Simulation summary

OH-terminated α-cristobalite SiO2(101) bearing 4.9 single Si–OH groups per square nanometer, C atom (in C4H13HfN2O; bonded to 3 H and N; C-N 1.45 Å) of the adsorbed product of the step O-Hf(C5H5)(NMe2)2* + H2O → O-Hf(NMe2)2(OH)* + CpH (earlier: HfCp(NMe2)3 binds at O-H and loses NMe2 as HNMe2), at a coverage of 0.61/nm² by r²SCAN+rVV10 (remark: the product may have lower forms) -> C–H bond length 1.10 Å, vertical position with respect to the top non-H surface atom prior to adsorption 3.9 Å
adsorbed Ta4 cluster on the basal plane of monolayer 1T-HfS2, no chemical reaction with the support by rev-vdW-DF2 (remark: the same calculation in r2SCAN+rVV10 missed its lab check; rests on an intact structure that is metastable against reacting with the surface; the flat form isn't level) -> energy of the heaped or upright form less the flat-lying form -0.53 eV
single gas-phase pair of neutral Al and Cs atoms, lowest electronic state found, relative to the separated-atom limit by scalar-relativistic LDA (remark: not checked against measurements) -> potential energy of interaction with the atoms 1.2 Å apart 69.05 eV, potential energy of interaction with the atoms 1.3 Å apart 49.43 eV, potential energy of interaction with the atoms 1.4 Å apart 35.15 eV, potential energy of interaction with the atoms 1.5 Å apart 24.84 eV, potential energy of interaction with the atoms 1.6 Å apart 17.49 eV, potential energy of interaction with the atoms 1.8 Å apart 8.592 eV
Gd-doped polar orthorhombic Hf0.5Zr0.5O2 (Pca2₁) with Gd on 12.5% of cation sites and charge-compensating vacancies on 3.12% of O sites, at zero stress, single quasirandom Hf14Zr14Gd4O62 supercell without domain walls, tensor axes: 1 long axis, 3 along P (P = 0 in fluorite) by DFT (LDA) (remark: not checked against measurements) -> elastic tensor component C44 70 GPa, elastic tensor component C55 67 GPa, elastic tensor component C66 97 GPa
bare amorphous InGaZnO4, surface Zn atom (bonded to 3 O, and to O of the adsorbate; 1.6 Å below the adsorbate-free surface's top heavy atom) beside adsorbed atomic O, coverage 0.86 per nm² by HSE06 ΔSCF on r²SCAN+rVV10 geometries (remark: its lab check passed, but had no case like this; one small patch, and a learned potential made the glass; its calibration, in a metal, may not carry over; a bond of the surface opens) -> Zn 2p3/2 BE (vs. E_vac of the adsorbate-free surface, one-point calibration to experiment) 1028.07 eV
polar o-phase (Pca21) Hf0.5Zr0.5O2 (111) layer between two grounded Si-terminated CoSi2 (111) contacts, 6 cation planes thick, ordered alloy, fluorite-type CoSi2 strained to fit the film, abrupt single-domain model, polarization counted from cubic fluorite, at the interface that the polarization points away from by r²SCAN+rVV10 (remark: not checked against measurements) -> density of atomic contacts across the interface between film-side Zr and electrode-side Co 4.4 per nm², closest Zr(film)···Co(electrode) contact 3.26 Å, average Zr–Co contact length (Zr in the film, Co in the electrode) 3.41 Å
Si(111) capped by a monolayer of H, one on each topmost Si, etch step (*Si)3SiH + HCl(g) → (*Si)2SiHCl + *SiH (HCl breaking the Si-Si back bond), cell area 1.15 nm² by HSE06-D3(BJ)//r²SCAN+rVV10 (remark: not checked against measurements) -> adsorption energy E_ads prior to reaction, with negative values for exothermic adsorption -0.17 eV, energy of reaction, separated reactants to product 0.00 eV
aqueous [In(C3H4N2)(OH)(H2O)4]²⁺, octahedral, singlet, ligand bound by 1 ring N, protonated at ring N; ligand, in any protonation state: imidazole by ωB97M-V/SMD//B3LYP-D4 with 12 explicit outer waters -> total charge on the outer waters from IAO population analysis 0.49 e
gaseous W(CO)3(CNMe), name: tricarbonyl(methyl isocyanide)tungsten by ωB97M-V//ωB97X-D3(BJ) (remark: not checked against measurements) -> adiabatic electron affinity 1.45 eV
Lu,Nb co-doped antipolar orthorhombic Pbca HfO2 with 6.25% Lu and 6.25% Nb on the cation sites, fully relaxed, single Hf28Lu2Nb2O64 SQS by r²SCAN+rVV10 -> average Bader charge of Lu 2.22 e, average Bader charge of Hf 2.73 e, average Bader charge of Nb 2.89 e, average Bader charge of O -1.35 e
gas-phase dissociation AcOMe → CH3OCO + CH3, parent molecule: methyl acetate by CCSD(T)//ωB97X-D3(BJ) (remark: not checked against measurements) -> 0 K bond dissociation energy 4.01 eV
CuAl2 [I4/mcm], randomly placed interstitial H atoms, 2.9 per 100 lattice sites by DFT-PBEsol -> ρ 4.45 g/cm^3, volume dilatation referred to a perfect lattice of as many sites (uncertain by no less than 0.5 percentage points) 0.9 %
aqueous cleavage of the Ti-N bond of Ti(NH2)3-NHTi(NH2)3 (a cluster model of a nitrogen-rich nitride of Ti) by HCl, direct mechanism with no adduct intermediate, 3 additional explicit waters, preformed etchant complex at 1 mol/L by ωB97M-V/SMD//B3LYP-D4 (remark: this method missed its lab check; the metal has fewer neighbors than in many solids, so may react far more easily than its film; the metal may hold too few waters; ωB97M-V's barriers on metals are below measured ones; forms with a further bridge, which can be much lower, were left out) -> effective activation Gibbs energy at 25 °C (maximum rise above the lowest preceding minimum, reactants included) 57.3 kJ/mol, log10 of the pseudo-first-order Eyring rate constant per bond in s⁻¹ at 25 °C and 1 mol/L preassociated etchant 2.7
the gas-phase dissociative electron attachment e⁻ + SnMe(SiH3) → Sn(SiH3)⁻ + CH3 by r²SCAN-D4//ωB97X-D3(BJ) (remark: not checked against measurements) -> thermodynamic threshold (T = 0 K) 0.37 eV
dual cation-doped m-Hf0.5Zr0.5O2 (P21/c) with Y on 3.12% and Gd on 3.12% of cation sites and charge-compensating vacancies on 1.56% of O sites, fully relaxed, single Hf15Zr15YGdO63 SQS by HSE06 on r²SCAN+rVV10 geometries (remark: not checked against measurements; 4f levels left out) -> HOMO energy relative to the polar Pca2_1 phase, anion-aligned 0.04 eV, CBM relative to the polar Pca21 phase's CBM, anion-aligned 0.46 eV
clean (111) facet of Pt, reaction Hf(NMe2)4 → C8H23HfN4* + H* (by C-H scission; Hf(NMe2)4 = tetrakis(dimethylamido)hafnium) at a full inhibitor layer of aniline (bound by aniline → aniline*; 1.8 per nm²), less one molecule per cell,, 1.67 nm² surface unit cell, gas-phase pressure of 10 Pa by transition-state theory on optB88-vdW//r²SCAN+rVV10 (remark: not checked against measurements; with estimated vibrations) -> Arrhenius activation energy of the reaction from the adsorbed state at 250 °C 0.94 eV, log10(k/s⁻¹) from the adsorbed state at 250 °C 4.1, log kb (base 10, backward reaction, s⁻¹) at 250 °C 6.9, log10 of the reaction probability per impingement at T = 250 °C 0.0
antipolar HfO2 (orthorhombic, Pbca, No. 61) with cation-site occupancies of 3.12% La and 3.12% Gd and a compensating O-site vacancy fraction of 1.56%, fully relaxed, single Hf30LaGdO63 SQS by r²SCAN+rVV10 (remark: not checked against measurements) -> energy referenced to the polar Pca21 structure -17.7 meV per formula unit
the reaction TiCl4* + AlCl3* → AlCl4* + TiCl3* on Al-terminated Al3Ti(110) by optB88-vdW//rev-vdW-DF2 (remark: this method puts whole depositions too far uphill) -> reaction energy for separately adsorbed reactants and products 0.75 eV
amorphous In-Zn oxide (In:Zn = 2:1), In atom (bonded to 6 O; 3.92 Å from the defect) at interstitial H (charge +1; as a hydroxyl; nearest metals Zn at 2.4 Å, In at 2.7 Å, In at 2.7 Å, Zn at 2.8 Å and In at 2.9 Å) by LAK on r²SCAN geometries (remark: such values missed their lab check, which had only other elements; a learned potential made the glass; includes a lasting rearrangement of the glass) -> nuclear quadrupole interaction constant C_Q(¹¹⁵In) -129 MHz
β-Si3N4(0001) (6.0 NH2/nm², 6.0 NH/nm²), surface N atom (bonded to H and Si, and to Ti of the adsorbate; accepting an H bond from N, donating an H bond to N; level with the adsorbate-free surface's top heavy atom) beside the adsorbed product of the step N-Ti(NMe2)3* + NH3 → N-Ti(NH2)(NMe2)2* + HNMe2 (earlier: Ti(NMe2)4 binds at N-H and loses NMe2 as HNMe2), at a coverage of 0.67/nm² by PBEsol ΔSCF on r²SCAN+rVV10 geometries (remark: its lab check passed, but had no case like this; the product may have lower forms) -> N 1s BE (vs. E_vac of the adsorbate-free surface, one-point calibration to experiment) 400.55 eV, N 1s binding energy shift relative to the substrate peak 0.00 eV
free-standing (100) slab of polar orthorhombic (Pca21) Hf0.5Zr0.5O2 with 6 cation layers, c is the polar axis, cation planes alternate between Hf and Zr, in-plane strain +1.5% (biaxial), nothing adsorbed by one-shot HSE06 on r²SCAN+rVV10 orbitals and geometries (remark: not checked against measurements) -> excess energy of the equally strained parent bulk over the zero-strain bulk monoclinic polymorph (P21/c) 87.9 meV per cation
single gas-phase pair of neutral Co and Ni atoms, state: lowest found, ratio: interaction energy / unscreened nuclear repulsion energy by scalar-relativistic r²SCAN (remark: not checked against measurements; r2SCAN's free Co atom has a configuration that isn't the lowest in CCSD(T)) -> screening function Φ(R = 0.8 Å) 0.0145, screening function Φ(R = 0.9 Å) 0.00974, screening function Φ(R = 1 Å) 0.00639, screening function Φ(R = 1.1 Å) 0.00407, screening function Φ(R = 1.2 Å) 0.00257, screening function Φ(R = 1.3 Å) 0.00159
180° DW on (31-40) in wurtzite-type GaN, array of kinks spaced 3.5 cells apart on an IDB*, wall moves as the kinks move, +3% equibiaxial strain in the (0001) plane by r²SCAN+rVV10 (remark: this method missed its lab check) -> expansion normal to the domain wall 5 pm
single gas-phase pair of neutral Al and Cr atoms, lowest unrestricted SCF solution located by scalar-relativistic r²SCAN -> ⟨S**2⟩ at r = 0.45 Å 0.76, ⟨S**2⟩ at r = 0.5 Å 0.76, ⟨S**2⟩ at r = 0.6 Å 0.76, ⟨S**2⟩ at r = 0.7 Å 1.03, ⟨S**2⟩ at r = 0.8 Å 1.56, ⟨S**2⟩ at r = 0.9 Å 3.78
gaseous HfF2(NH2)⁺, singlet, cation of: amidodifluorohafnium by ωB97X-D3(BJ) -> Hf partial atomic charge (Hirshfeld) 1.39 e, net charge on each F atom from Hirshfeld population analysis -0.20 e, Hirshfeld group charge q(NH2) of the amido ligand 0.02 e
InGaZnO4 (R3m) with Ti on 25% of the Zn sites (3.1×10²¹ cm⁻³), crystal with Ga and Zn in separate layers, periodic array of neutral dopants, at the undoped r2SCAN lattice, no spin-orbit coupling by HSE06 on r²SCAN geometries (remark: not checked against measurements; dopant states pin the Fermi level, so the carrier count is an estimate; the valence band edge is ill-defined) -> mean energy of the lowest majority-spin Ti d level in the conduction band (above the valence band edge) 3.82 eV, bottom of the lowest majority-spin Ti d level in the conduction band (above the valence band edge) 3.79 eV, top of the lowest majority-spin Ti d level in the conduction band (above the valence band edge) 3.89 eV, occupancy of the lowest majority-spin Ti d resonance in the conduction band 100 %, share on Ti of the lowest majority-spin Ti d level in the conduction band 85 %
wurtzite Al0.67Sc0.33N alloyed with Gd at 16.7% of the cation sites, fully relaxed, single Al24Sc16Gd8N48 SQS by r²SCAN+rVV10 -> static k value perpendicular to the c-axis at fixed strain 10.88, static k value along c at fixed strain 15.40
reaction Mo(NH3)(Cp)* → Mo(NH3)* + (Cp)* on Mo/N-terminated β-Mo2N(001) by r²SCAN+rVV10//rev-vdW-DF2 (remark: this method puts whole depositions too far uphill) -> reaction energy for separately adsorbed reactants and products 0.07 eV
substitutional N on the O site in amorphous In-Ga-O (In:Ga = 3:1), original O-site coordination: 1 Ga + 3 In at 1.93, 2.14, 2.16 and 2.27 Å, respectively by DD-PBE0 (remark: a learned potential made the glass; not checked against measurements, and a related check on crystals missed; a single hole may be bound too weakly; one site in one model) -> transition level ε(+1/0) measured down from the CBM 0.49 eV, transition level ε(0/−1) measured down from the CBM 1.36 eV, transition level ε(+1/0) measured from the VBM 2.54 eV, transition level ε(0/−1) measured from the VBM 1.67 eV
the gas-phase dissociative ionization e⁻ + MoO2I → MoO2 + I⁺ + 2 e⁻ by ωB97M-V//ωB97X-D3(BJ) (remark: not checked against measurements; includes a large, rough spin-orbit shift) -> thermodynamic threshold (T = 0 K) 13.39 eV
gas-phase reaction Al(CH3CH(CH3)O)(C2H5)2 → Al(C2H5)2(CH3) + CH3CHO by PBE0-D3(BJ) -> ν_imag of the transition state (magnitude) 240 cm⁻¹, transition-state C–C bond length for the bond being broken 2.354 Å, breaking Al-O bond distance at the TS 1.898 Å, Al-C separation at the saddle point for the nascent bond 2.083 Å
wurtzite ZnO [P63mc], interstitial K by DD-RSH-CAM + a hydrogenic model with r²SCAN's band mass (remark: a lower state may be missing; the host's gap may be too wide; this method missed its lab check) -> transition level ε(+1/0) measured from the VBM 3.91 eV, transition level ε(+1/0) measured down from the CBM 0.03 eV